{"formula": "CrSeS", "sg": "P6₃mc", "xc": "r2SCAN+rVV10", "E_exfol [meV/Å^2]": 21.9, "per-atom exfoliation energy [meV atom⁻¹]": 65, "exfoliation energy from a more stable stacking [meV/Å^2]": 22.7, "vacuum level difference between the two sides of the monolayer [eV]": 0.69}
{"formula": "tetragonal BaTiO3", "sg": "P4mm", "case": "F on O's site, site 1b at 0.5 0.5 0.04", "xc": "r2SCAN with HSE06 band edges", "remark": "further charges may be stable; By its imaginary polar vibration the perfect crystal would distort at 0 K, and these numbers are for the undistorted form", "donor ionization energy (+1/0) [eV]": 0.00}
{"formula": "YBiO4", "sg": "P2/c", "case": "Bi vacancy", "xc": "r2SCAN with HSE06 band edges", "E(+3/+2) - E_VBM [eV]": 0.42, "E_CBM - E(+3/+2) [eV]": 1.74}
{"formula": "strontium orthogermanate (Sr₂GeO₄)", "sg": "Fddd", "case": "O self-interstitial", "xc": "r2SCAN with HSE06 band edges", "E(+2/+1) - E_VBM [eV]": 0.03, "E_CBM - E(+2/+1) [eV]": 5.21, "E(+1/0) - E_VBM [eV]": 0.99, "donor ionization energy (+1/0) [eV]": 4.24, "acceptor ionization energy (0/−1) [eV]": 2.70, "E_CBM - E(0/−1) [eV]": 2.54}
{"formula": "CuCd2GaSe4", "sg": "I-42m", "case": "(101) surface, ending in half a plane of Cu over Se", "xc": "r2SCAN+rVV10", "Δz of surface Cu (positive away from the slab center) [Å]": -1.12}
{"formula": "SrCa₄P₈", "sg": "C2/m", "case": "vacant Ca site, 4g site at (0, 0.33, 0), under growth conditions most favorable to the defect", "xc": "r2SCAN with HSE06 band edges", "defect formation energy E^f for a mid-gap Fermi level [eV]": 2.16}
{"formula": "β-Ca2SiO4", "sg": "P21/c", "case": "F on O's site, site 4e at 0.28 0.51 0.06, in the growth that favours it most", "xc": "r2SCAN with HSE06 band edges", "defect formation energy E^f for a mid-gap Fermi level [eV]": 0.41}
{"formula": "ilmenite-type CuVO₃", "sg": "R3̄", "case": "vanadium-site Si", "xc": "r2SCAN with HSE06 band edges", "unpaired electron count at charge 0": 1, "unpaired electron count at charge -1": 0.00}